According to rev-vdW-DF2, Si-terminated NbSi2(10-12) with an adlayer of NH2 (slab area 1.53 × 10⁻¹⁴ cm² per cell) (remark: the surface itself rearranges) has a work function at a coverage of 13.7 per nm² of 2.19 eV and an average QTAIM (Bader) charge per adsorbate at 13.7 nm⁻² of -0.76 e. At the HSE06-D3(BJ)//r2SCAN+rVV10 level, the reaction PH3(g) → PH2* + H* (dissociative adsorption) at the two atoms of one dimer (bare Si and bare Si) on clean Si(001)-2x1 with its in-plane lattice constant changed by −1.5% (slab model with a 2.29 nm² lateral cell) (remark: not checked against measurements) shows a reactant adsorption energy (negative if bound) of -1.45 eV and an energy of the product relative to the separated reactants of -2.40 eV. According to PBEsol on rescaled r2SCAN geometries, a self-supporting film (orientation (100), thickness 0.76 nm) of Rh (space group Fm-3m) (4-atomic-layer slab, ordered N adsorption on the top side at a coverage of 6.9 × 10¹⁴ atoms/cm², conduction along [011] at 300 K) (remark: not checked against measurements) has a width-normalized ballistic conductance of 12.7 G₀/nm, a Sharvin conductance per unit area of 1.30 ×10¹⁵ S/m², a ballistic conductance per unit area normalised by its bulk value of 0.559 and a conductivity normalised by its bulk value at the same constant τ of 0.347. At the hybrid DFT (HSE06) level, diffusion of interstitial Cl in 3C-SiC (path: the lowest for long-range travel, charge +1) (remark: a rival form or path lies close; not checked against measurements) shows a ΔV_m (> 0 if the migration barrier rises under compression) of 1.0 Å³, a lowest slope of migration energy vs. tensile biaxial strain in the (001) plane among hop orientations of -56 meV/%, a rate of change of the diffusion barrier with equibiaxial tensile strain in the (001) plane, highest value over orientations of 55 meV/%, a minimum strain derivative of the migration barrier over orientations, uniaxial stress along [110] (tensile strain positive) of -75 meV/% and an upper limit over orientations of the slope of hopping barrier versus tensile strain, uniaxial loading along [110] of 133 meV/%. At the RPBE on r2SCAN+rVV10 geometries level, one Li atom on substrate-free monolayer 1H-MoS2 with a Mo-centred vacancy complex that includes all six S neighbours, three from each face (remark: not checked against measurements; the empty opening is metastable; leaving the opening costs more) shows a barrier to cross the sheet from its landing position of 0.06 eV. At the HSE06-D3(BJ)//r2SCAN+rVV10 level, the reaction In(CH3)3(g) → In(CH3)2* + CH3* (dissociative adsorption; In(CH3)2 goes to the N atom and CH3 to the Al atom) at two top atoms that surface each other across a trough (bare Al and bare N) on AlN(10-10) clean surface (slab model with a 1.23 nm² lateral cell) (remark: not checked against measurements) shows a reactant adsorption energy (negative if bound) of -2.53 eV and an energy of the product relative to the separated reactants of -2.73 eV. At the r2SCAN+rVV10 level, the 180° domain wall on (31-40) in wurtzite BN (an IDB* with a kink every 3½ cells, whose step moves those kinks, at -2% biaxial strain across the polar axis) shows a mean B bond length inside a domain of 1.544 Å, a mean bond distance around B atoms at the domain wall of 1.537 Å and an average bond distance around B in the transition state of domain-wall migration of 1.534 Å. According to scalar-relativistic r2SCAN, an isolated system of one neutral cobalt atom and one neutral technetium atom (lowest electronic state obtained, classical binary collision, repulsive part of the potential only, energy in the centre-of-mass frame) (remark: not checked against measurements) has a MTCS at 100 eV of 3.61 Å², a MTCS at 300 eV of 2.36 Å², a MTCS at 1000 eV of 1.36 Å² and a MTCS at 3000 eV of 0.733 Å². At the DFT (r2SCAN) level, SiGe (F-43m) with B on 1.56% of the Si sites (3.7×10²⁰ cm⁻³) (ordered alloy, periodic array of neutral dopants, at the undoped r2SCAN lattice, no spin-orbit coupling) (remark: not checked against measurements) shows a rigid-band E_V − E_F of the undoped host at the same hole density of 0.190 eV and a density of states at the Fermi energy for a rigid-band model of the pristine host with equal hole density of 3e+21 per eV per cm³. According to vdW-DF2, HfCp2Me2 adsorbed on TiN(111), with a full layer of O in the places of the next N, and H on one O in three (intact molecule, surface coverage 1.08 nm^-2) (remark: not checked against measurements; an idealized termination) has an energy of adsorption, negative when adsorption is favorable of -0.82 eV. According to PBEsol (partly with r2SCAN force constants) + T-matrix and Boltzmann transport, Mn incorporated on the Al sublattice in alpha-Al2O3 (space group R-3c) (1 × 10^20 defects per cm^3, each with charge -1 and 5 unpaired electrons, no phonon scattering by free carriers) (remark: the same calculation in r2SCAN missed its lab check on dopants that give free carriers; the defect's scattering is probably a little low; leaves out scattering by the defect's spin or reorientation) has a κ_lat perpendicular to c at 300 K of 29.7 W m⁻¹ K⁻¹ and a lattice contribution to the thermal conductivity in the c direction at 300 K of 29.7 W m⁻¹ K⁻¹. According to harmonic transition-state theory on RPBE//rev-vdW-DF2, the dissociation of adsorbed CH3NCH2 into adsorbed CH3NCH and adsorbed H on the Si-terminated (021) surface of C49-TiSi2 (indexed with a < c < b) has a decadic logarithm of the forward rate coefficient in s⁻¹ at 200 °C of 6.5, a decadic logarithm of the forward rate coefficient in s⁻¹ at 300 °C of 7.6, a decadic logarithm of the forward rate coefficient in s⁻¹ at 400 °C of 8.5, a log10 of the reverse reaction rate per site in s⁻¹ at unit coverages and 300 °C of 4.4 and a log10 of the reaction probability per gas-surface collision at 300 °C of -4.9. According to r2SCAN molecular dynamics, the recoil ejection of SiF from the surface of F/SiO2(101) (α-cristobalite, F coverage 4.9 nm⁻²) (single trajectory, recoil energy 24.24 eV, whole SiF group kicked along the outward surface normal, 3 Si–O bonds to the surface, group's Si atom 1.45 Å below the topmost atom, 1.63 nm² cell, 0 K) has a net potential-energy increase ΔE_p after 61 fs of 18.72 eV, a net potential-energy increase ΔE_p after 74.42 fs of 18.51 eV and a net potential-energy increase ΔE_p after 89.19 fs of 18.62 eV. At the ωB97M-V/SMD//B3LYP-D4 level, Si–O scission by H3PO4(aq) in the Si(OH)3-OAs(OH)2 cluster representing As-doped oxide (associative attack at 1 molar etchant, with 3 more water molecules included explicitly) (remark: this method missed its lab check; in ωB97M-V/SMD it lies below a neighboring minimum, so is no barrier from that side) shows a Gibbs free energy change from the isolated reactants to the second transition state (hydrogen transfer) at 25 °C of 58.7 kJ/mol. According to r2SCAN on r2SCAN+rVV10 geometries, an In atom (bonded to 3 Cl, and to 3 Ru of the surface) of intact adsorbed InCl3 on Ru(0001)-(2×2) with 0.25 ML of O in hcp sites (0.99 nm⁻² coverage) (remark: partly dissociated, with a bond stretched by over 18%; at best metastable, as a reacted form is lower) has a ground-state partial charge on In from Bader analysis of 1.16 e, a Bader atomic charge q(In) in the core-hole final state, hole charge counted of 1.27 e and a screening electrons gained by the adsorbate with the core hole (Bader count, which overstates charge transfer) of 0.87. At the B3LYP-D4/C-PCM level, the first transition state in the aqueous cleavage of the Al-O bond of Al(OH)2(H2O)-OAl(OH)2(H2O) (a cluster model of Al2O3) by H2PO4⁻ (3 further explicit waters, etchant at 1 mol/L, a path on which the metal first binds the new group; at this point: Al-O forms) shows an interatomic distance r(Al-O) for the bond to the departing group of 1.814 Å, an imag. freq. (abs. value) of 116 cm^-1, an Al···O distance for the bond being formed of 2.639 Å and an angle between the incoming and leaving groups at the reaction center of 67 deg. At the HSE06 on r2SCAN geometries level, an In atom (bonded to 5 O; 3.04 Å from the defect) at interstitial H (charge -1; as a hydroxyl; nearest metals Ga at 2.3 Å, Zn at 2.4 Å, In at 2.6 Å, Zn at 2.9 Å and In at 3.0 Å) in amorphous InGaZnO4 of low density (4.75 g/cm³) (remark: such values missed their lab check, which had only other elements; a learned potential made the glass; metals trap two of the electrons, and in HSE06 such forms are almost never as stable as charge +1) shows a ¹¹⁵In quadrupolar coupling constant C_Q of -152 MHz. At the harmonic transition-state theory on RPBE//rev-vdW-DF2 level, the formation of HCOO* and H* from HCOOH* on the Mo(110) slab with Cp preadsorbed at a surface density of 2.3 nm⁻² (slab area 1.75 × 10⁻¹⁴ cm² per cell) shows a decadic logarithm of the forward rate coefficient in s⁻¹ at 200 °C of 8.4, a decadic logarithm of the forward rate coefficient in s⁻¹ at 300 °C of 9.2, a decadic logarithm of the forward rate coefficient in s⁻¹ at 400 °C of 9.7 and a log10 of the reverse reaction rate per site in s⁻¹ at unit coverages and 300 °C of -1.6. At the ωB97M-V//ωB97X-D3(BJ) level, gaseous ScCl2 (name: scandium dichloride) (remark: not checked against measurements) shows an IE_v of 7.77 eV, an adiabatic ionization energy of 7.17 eV and an EA_ad of 1.57 eV. At the rev-vdW-DF2 on r2SCAN+rVV10 geometries level, Au single atom + V_S(top) + V_S(bottom), same column, in free-standing 1H-MoS2 monolayer (remark: not checked against measurements) shows a barrier to cross the sheet from its landing position of 3.37 eV. At the optB88-vdW//rev-vdW-DF2 level, the Mo2N(001) slab (β phase, Mo/N termination) with CH2 adsorbed (remark: the same calculation in rev-vdW-DF2 missed its lab check) shows a reaction energy of formation from gaseous CH4 and gaseous H2 of 0.51 eV. At the PBE0-D3(BJ) level, gaseous Si(CH2SiMe3)F3 shows a Si-C bond length (central atom to ligand) of 1.817 Å, a Si-F bond length (central atom to ligand) of 1.581 Å, a partial charge on the central Si from IAO population analysis of 1.93 e and a net atomic charge of the central silicon atom by Bader partitioning of 3.21 e. At the B2GP-PLYP-D3(BJ)//ωB97X-D3(BJ) level, gaseous Zn(tBu)2 (name: bis(tert-butyl)zinc) (remark: not checked against measurements) shows an adiabatic ionization energy of 7.25 eV. According to HISS, O-vacancy defect in amorphous Ga2O3 (simulation cell of 180 atoms, sample ID 8) (remark: a learned potential made the glass; not checked against measurements; the highest saddle's energy is only estimated) has a long-range diffusion barrier relative to the most stable site, q = +2 of 1.53 eV.